Simulation summary

calcium yttrium copper telluride CaYCuTe₃ (P2₁/m), (010)-oriented surface, 6.3 Å film
functional: DFT-r2SCAN
calculated direct band gap: 0.522 eV

yttrium silver sulfide YAgS₂ (C2), (100)-oriented surface, 16.6 Å film
functional: HISS
calculated direct band gap: 2.877 eV

zinc-blende CdSe
functional: DFT-PBEsol
calculated direct band gap: 0.484 eV
experiment: band gap = 1.7 eV (zincblende, 300 K)

Cs3RbK2Sb2 (P3m1), (11-20) surface, 12.3 Å film
functional: DFT-r2SCAN
calculated direct band gap: 0.458 eV

cadmium mercury selenide CdHg₂Se₃ (Cc), (010)-oriented surface, 13.0 Å film
functional: HISS
calculated direct band gap: 1.457 eV

MgSO4 (I41/amd), (110) surface, 7.0 Å film
functional: mTASK
remark: doubtful: the result may have an error that comes from the set-up or the analysis
calculated direct band gap: 8.273 eV

hafnium platinum aluminum antimonide Hf₂Pt₂AlSb (I4̄2d)
functional: DFT-PBEsol
calculated direct band gap: 1.016 eV

barium titanium sulfide BaTiS₄ (C2/c), (001)-oriented surface, 11.1 Å film
functional: DFT-PBEsol
calculated direct band gap: 1.304 eV

Pb2Sn4S3Se3 (P-3m1), (10-10) surface, 3.6 Å film
functional: HSE12
calculated direct band gap: 1.335 eV

Rb2HfCl6, (10-11) film, about 12 Å thick ({111} on the underlying cubic axes), with Tl for the outermost Rb
functional: DFT-HSE06
calculated direct band gap: 5.364 eV

Ga6Te5Se (Cm), sheet, 2 layers
functional: HSE06+D3
calculated direct band gap: 1.976 eV

In2GaAsSb2 (I-4m2), (100) surface, 11.0 Å film
functional: HISS+SOC
calculated direct band gap: 1.142 eV